Mo$_2$C (dimolybdenum carbide) (Pnnm), neutral carbon monovacancy, 24-atom cell, Mo-rich by LDA (remark: doubtful: it includes the strain energy of another functional's geometry) -> defect formation energy 1.0 eV